[r2SCANh] strontium uranium tungsten oxide (Sr16UW7O40) (#1): V/N = 14.0 Å³/atom
[r2SCAN+rVV10] potassium platinum telluride (K2Pt2Te) (#69): V/N = 27.8 Å³/atom